Calculated properties

formula  symmetry  system  theory  closest sulfur–fluorine distance, charge state +3 [Å]  magnitude of the S displacement from its lattice site for defect charge +3 [Å]
alpha-AlF3  R-3c  S on F's site  DFT (r2SCAN)  1.65  1.50